| crystal | symmetry | functional | optical absorption edge of the insulator at α = 5 μm⁻¹ from dynamical mean-field theory [eV] | solar-weighted absorptance of the 200-nm-thick insulator film from dynamical mean-field theory [%] | DMFT absorption coefficient at 633 nm [per μm] | DMFT-calculated reflectivity R at λ = 633 nm [%] |
|---|---|---|---|---|---|---|
| MnCrVO6 | P21 | r²SCAN+DMFT at 600 K with no U on the anions | 1.3 | 72 | 13.9 | 28 |